Calculations on hexagonal LaCu2(10-11) deposited on cubic YP(100) with r²SCAN+rVV10 yield a work of separation of 1.66 J/m², a shortest distance across of 2.25 Å and a contact potential of -1.15 eV. Calculations on R-3m Sr2NI(10-14) on P-62m SrAs(10-10) with r²SCAN+rVV10 with HSE06 band edges yield a valence offset (film less substrate) of -1.17 eV and a conduction offset (film less substrate) of 1.06 eV.